Simulation summary

DFT (PBEsol) predicts that tetragonal SrNi₂Si₂N (space group I4/mmm, No. 139) (remark: without LO-TO splitting) has a top zone-centre optical mode of 942 cm^-1.
DFT-LDA predicts that monoclinic Sb₃AlNAs₃ (space group Cm, No. 8) (remark: without LO-TO splitting) has a top zone-centre optical mode of 669 cm^-1.
DFT (PBEsol) predicts that rhombohedral Na₂LiAg₃C₆ (sodium lithium silver carbide) (space group R32, No. 155) (remark: without LO-TO splitting) has a top zone-centre optical mode of 1977 cm^-1.
EAM (force field) gives tetragonal W-Fe-Ni compound WFe₂Ni (space group P4/mmm, No. 123) (at 2.5 GPa) (remark: doubtful: it relaxed to a cell whose proportions differ from the given one's by over 8%; without LO-TO splitting) a top zone-centre optical mode of 318 cm^-1.
PET-OMAD-S (machine-learned potential) gives tetragonal Ta-Co compound Ta₂Co (space group I4/mcm, No. 140) (remark: without LO-TO splitting) a top zone-centre optical mode of 288 cm^-1.
SevenNet-l3i5 (machine-learned potential) predicts that YPt (space group Cmcm) (remark: without LO-TO splitting) has a top zone-centre optical mode of 147 cm^-1.
DFT-LDA predicts that CdHgZn2Te4 (space group I-4) (remark: without LO-TO splitting) has a top zone-centre optical mode of 193 cm^-1.
DFT (PBEsol) predicts that rhombohedral Ca₂SeTe (space group R3m, No. 160) (remark: without LO-TO splitting) has a top zone-centre optical mode of 222 cm^-1.
DFT (PBEsol) predicts that hexagonal BaMgPH (space group P6₃mc, No. 186) (-3% biaxial strain in the (0001) plane, other dimensions held) (remark: without LO-TO splitting) has a top zone-centre optical mode of 1184 cm^-1.
MACE-MPA-0 (machine-learned potential) gives hexagonal Li-Ag compound Li₅Ag (space group P-62m, No. 189) (remark: without LO-TO splitting) a top zone-centre optical mode of 348 cm^-1.
PET-OMat-S (machine-learned potential) gives orthorhombic V-Pd compound V₂Pd (space group Fmmm, No. 69) (remark: without LO-TO splitting) a top zone-centre optical mode of 290 cm^-1.
vdW-DF-cx gives hexagonal Nb-Au compound NbAu₂ (space group P6/mmm, No. 191) (at 12 GPa) (remark: without LO-TO splitting) a top zone-centre optical mode of 199 cm^-1.
r2SCAN+D3(BJ)-ATM predicts that tetragonal Ba₃Lu₂Se₆ (barium lutetium selenide) (space group I4/mmm, No. 139) (remark: without LO-TO splitting) has a top zone-centre optical mode of 238 cm^-1.
DFT (r2SCAN) gives monoclinic Pb₃Sn₂HgTe₆ (lead tin mercury telluride) (space group C2/m, No. 12) (remark: without LO-TO splitting) a top zone-centre optical mode of 111 cm^-1.
hybrid DFT (HSE06) predicts that Fe4ZrSi3 (space group P4/mmm) (remark: without LO-TO splitting) has a top zone-centre optical mode of 478 cm^-1.
DFT (PBEsol) predicts that tetragonal ScHfS (scandium hafnium sulfide) (space group P4/nmm, No. 129) (remark: without LO-TO splitting) has a top zone-centre optical mode of 388 cm^-1.
DFT (PBEsol) gives tetragonal Hf-Ag compound HfAg₅ (space group P4/mmm, No. 123) (+2% biaxial strain in the (001) plane) (remark: without LO-TO splitting) a top zone-centre optical mode of 175 cm^-1.
SevenNet-l3i5 (machine-learned potential) gives orthorhombic Ti-Co-Cu compound TiCoCu (space group Cmcm, No. 63) (remark: without LO-TO splitting) a top zone-centre optical mode of 280 cm^-1.
DFT (PBEsol) predicts that monoclinic SrBiS₂Cl (space group C2/m, No. 12) (on the lattice of CaBiS2Cl) (remark: without LO-TO splitting) has a top zone-centre optical mode of 304 cm^-1.
hybrid DFT (HSE06) predicts that HfTi2AlB (space group P4/mmm) (on the lattice of HfTi2InB) (remark: without LO-TO splitting) has a top zone-centre optical mode of 697 cm^-1.
SevenNet-l3i5 (machine-learned potential) predicts that cubic Ti-Ir compound TiIr₇ (space group Fm-3m, No. 225) (remark: without LO-TO splitting) has a top zone-centre optical mode of 191 cm^-1.
hybrid DFT (HSE06) gives hexagonal Ni-Sn compound Ni₃Sn (space group P6₃/mmc, No. 194) (+2.4% uniaxial strain along [1-100]) (remark: without LO-TO splitting) a top zone-centre optical mode of 264 cm^-1.
CHGNet 0.3.0 (machine-learned potential) gives hexagonal germanium carbide (space group P-6m2, No. 187) (-2% biaxial strain in the (0001) plane) (remark: without LO-TO splitting) a top zone-centre optical mode of 910 cm^-1.
SevenNet-0 (machine-learned potential) gives tetragonal Sr₂BiCl₂ (strontium bismuth chloride) (space group I4/mmm, No. 139) (remark: without LO-TO splitting) a top zone-centre optical mode of 203 cm^-1.